compound  symmetry  functional  formation energy [eV/atom]
Sc₆ReAs₂  P6̄2m  DFT (r2SCAN)  -0.81
ZnAl2GeSe6  P-31m  r2SCAN+rVV10  -0.60
As₂TeSeS  Cc  r2SCAN+rVV10  -0.05
La2Mg2Te5  P-4m2  r2SCAN+rVV10  -1.47
Fe₃OsO₇  P1̄  r2SCAN+U  -1.52
manganese(II) orthogermanate  I4̄2d  hybrid DFT (HSE06)  -1.89
NbP₂Se₇  Cccm  r2SCAN+rVV10  -0.36
Fe₄GeSi₄  P4mm  DFT (r2SCAN)  -0.18